Calculations on MoSnS2Te2 (C2) with r2SCAN meta-GGA (remark: doubtful) yield a CBM effective mass of 0.56 m_e.

With r2SCAN+D3(BJ), we obtain for ScSb3Se4Te2 (Pm) a CBM effective mass of 0.57 m_e.

With rSCAN, we obtain for Ba2SH2 (P-3m1) a CBM effective mass of 0.69 m_e.

Calculations on YCd2BiO6 (R3) with HISS yield a CBM effective mass of 0.33 m_e.

Calculations on elpasolite Rb2NaAlF6 with GGA-PBEsol yield a CBM effective mass of 0.49 m_e.

With r2SCAN meta-GGA, we obtain for CsKS (R-3m) a CBM effective mass of 0.37 m_e.

With HISS+SOC, we obtain for Ca4BiSeSI (I-4m2) a CBM effective mass of 0.31 m_e.

With SCAN, we obtain for Sc2Se3 (Pnma) a CBM effective mass of 0.55 m_e.

With r2SCAN+D3(BJ)-ATM, we obtain for Fr2NbSeI3Cl2 (Cm) a CBM effective mass of 1.38 m_e.

With GGA-PBEsol, we obtain for ordered Mg0.25Hg0.5Zn0.25Te (P-4m2) a CBM effective mass of 0.04 m_e.

With GGA-PBEsol, we obtain for Hf4PdPt3Ge4 (P-43m) a CBM effective mass of 0.83 m_e.

Calculations on SrZrO2Te (P4mm) with rSCAN yield a CBM effective mass of 0.42 m_e.